DFT results

F2 on amorphous InGaZnO4 with 6.9 OH/nm², coverage 0.86 per nm², reacted: split into F (on Ga and Zn) and F (on Ga), 1 F-F bond opened by r²SCAN+rVV10 (remark: one small patch, and a learned potential made the glass; the surface is metastable, as it has a lower form) -> min. d(F–Zn), adsorbate F to surface Zn 2.09 Å, min. d(F–Ga), adsorbate F to surface Ga 1.78 Å, closest H···F hydrogen-bonding contact, surface O-H as donor 2.01 Å